Calculated properties

We ran ωB97X-D3(BJ) on an intermediate of the gas-phase ligand exchange Ru(C2H5)Cp(CO)2 + AlH3 → RuH(C2H5)(CO)2 + AlH2Cp (singlet state, old and new bonds both present) and found that its entropy with respect to the infinitely separated reactants (298 K, 1 bar) is -154.3 J/(mol K), its bond length d_Ru–Al of the additional bond between the two reacting species is 2.44 Å, its Mayer bond order of the additional Ru–Al bond between the two reactants is 0.54, its bond length d_Ru–H of the additional bond between the two reacting species is 1.75 Å, its Mayer bond order of the additional Ru–H bond between the two reactants is 0.42 and its q$_{Hirshfeld}$ (first reactant fragment) is -0.04 e.